EuGe2-type CaSi2 by PBEsol => density of electronic states g(E) within roughly 0.2 eV on either side of the Fermi level 0.190 states/eV per atom, average band velocity magnitude at E_F 6.447 10⁵ m/s
Si2CGe [R3m] by PBE => density of electronic states g(E) within roughly 0.2 eV on either side of the Fermi level 0.231 states/eV per atom, average band velocity magnitude at E_F 8.362 10⁵ m/s
CuAl2-type Fe2B, (101) face, film 8.0 angstroms in thickness by PBEsol => density of electronic states g(E) within roughly 0.2 eV on either side of the Fermi level 0.794 states/eV per atom, electron spin polarization in an energy window around E_F -28.76 %, maximum spin magnetic moment on a single atom 2.352 μB
CsZr2As2 [I4/mmm], (100) surface, 9.1 Å film by PBE => density of electronic states g(E) within roughly 0.2 eV on either side of the Fermi level 0.638 states/eV per atom
Zr2Si3Ge [C2], (100) surface, 6.7 Å film by PBE => density of electronic states g(E) within roughly 0.2 eV on either side of the Fermi level 0.563 states/eV per atom
B20 NiSi, (001) face, film 6.8 angstroms in thickness by r2SCAN => density of electronic states g(E) within roughly 0.2 eV on either side of the Fermi level 0.366 states/eV per atom
face-centered cubic Ru, (111) face, film 10.9 angstroms in thickness by WC => density of electronic states g(E) within roughly 0.2 eV on either side of the Fermi level 1.239 states/eV per atom
AgCuNiSn [Pmn21], (100) surface, 6.7 Å film by PBE (remark: doubtful) => density of electronic states g(E) within roughly 0.2 eV on either side of the Fermi level 0.608 states/eV per atom
Ir4ZnAlB4 [C2/m, #12], (110) face, film 11.3 angstroms in thickness by PBE => density of electronic states g(E) within roughly 0.2 eV on either side of the Fermi level 0.467 states/eV per atom
MnFe6 [C2/m, #12] by PBE (remark: doubtful) => density of electronic states g(E) within roughly 0.2 eV on either side of the Fermi level 1.683 states/eV per atom
LaScH4 [R-3m], (11-20) surface, 5.5 Å film by PBE => density of electronic states g(E) within roughly 0.2 eV on either side of the Fermi level 0.403 states/eV per atom
NaFeAs [P4/nmm, #129] by LDA => density of electronic states g(E) within roughly 0.2 eV on either side of the Fermi level 0.501 states/eV per atom
Ni2InSn [Fm-3m, #225], (110) face, film 9.0 angstroms in thickness by vdW-DF-C09 => density of electronic states g(E) within roughly 0.2 eV on either side of the Fermi level 0.568 states/eV per atom
Pt2Mo-type VNi2 [Immm], (110) surface, 10.3 Å film by PW91 => density of electronic states g(E) within roughly 0.2 eV on either side of the Fermi level 0.983 states/eV per atom
ReSTe [P63mc, #186] by PBE+rVV10L => density of electronic states g(E) within roughly 0.2 eV on either side of the Fermi level 0.814 states/eV per atom
MnSiSb2 [P3m1, #156], (11-20) face, film 8.1 angstroms in thickness by PBEsol => density of electronic states g(E) within roughly 0.2 eV on either side of the Fermi level 0.645 states/eV per atom, electron spin polarization in an energy window around E_F -7.93 %, maximum spin magnetic moment on a single atom 3.210 μB
NbMoS4 [C2/m, #12], 2D sheet, 2-layer slab by PBE+D3(BJ) => density of electronic states g(E) within roughly 0.2 eV on either side of the Fermi level 0.487 states/eV per atom
V2RuCoGe2 [Pmn21, #31], (100) face, film 9.4 angstroms in thickness by PBEsol => density of electronic states g(E) within roughly 0.2 eV on either side of the Fermi level 1.049 states/eV per atom
ordered W0.5Mo0.5 [Cmmm, #65], (010) face, film 11.1 angstroms in thickness by PBEsol => density of electronic states g(E) within roughly 0.2 eV on either side of the Fermi level 0.754 states/eV per atom
Ti3CrN4 [C2/m, #12], (010) face, film 4.4 angstroms in thickness by PBEsol => density of electronic states g(E) within roughly 0.2 eV on either side of the Fermi level 0.551 states/eV per atom, electron spin polarization in an energy window around E_F 15.39 %, maximum spin magnetic moment on a single atom 1.317 μB
Ti2CN [R-3m, #166], (10-10) face, film 4.3 angstroms in thickness by PBEsol => density of electronic states g(E) within roughly 0.2 eV on either side of the Fermi level 0.562 states/eV per atom
TaSnS2Se2 [Pm, #6], 2D sheet, 1-layer-thick film by LDA => density of electronic states g(E) within roughly 0.2 eV on either side of the Fermi level 0.432 states/eV per atom
CoNiSi2 [Pmc21, #26], (010) face, film 5.8 angstroms in thickness by LDA => density of electronic states g(E) within roughly 0.2 eV on either side of the Fermi level 0.781 states/eV per atom
FeB-type HfSi [Pnma, #62], (010) face, film 7.5 angstroms in thickness by MS2 => density of electronic states g(E) within roughly 0.2 eV on either side of the Fermi level 0.449 states/eV per atom